Simulation summary

freestanding (1̄11)-oriented monoclinic ZrO₂ (P21/c) thin film with a thickness of 3 cation layers, surface loading of 4 H₂O for every 44 Å² of each face | one-shot HSE06 on r2SCAN+rVV10 orbitals and geometries (remark: not checked against measurements; some molecules are loosely bound and turn easily; sensitive to the arrangement of H; the k-mesh can miss a band edge) | electron affinity (EA) from the bulk conduction band minimum, higher-vacuum-level face 1.98 eV | bulk-referenced electron affinity (lower-vacuum-level side) 1.06 eV
free-standing HfO₂ slab (parent phase: polar orthorhombic Pca21, orientation: (100), cation layers: 6), P ∥ c, 2 HCl(ads) per face, 25 Å² cell | r2SCAN+rVV10 (remark: not checked against measurements; sensitive to the arrangement of H; the k-mesh can miss a band edge) | E_ea relative to the bulk conduction-band edge (mean of both sides) 3.82 eV
t-Hf₀.₅Zr₀.₅O₂ (100) slab in vacuum (P42/nmc, 8 cation layers), top and bottom each with 3 NH instead of O per 37 Å² cell, alternating atomic layers of Hf and Zr, (hkl) in the 3.6 × 3.6 × 5.2 Å setting | HSE06 on r2SCAN+rVV10 geometries (remark: not checked against measurements; it may have no barrier to the lower form; sensitive to the arrangement of H; only metastable; the k-mesh can miss a band edge) | E_ea relative to the bulk conduction-band edge (mean of both sides) 0.15 eV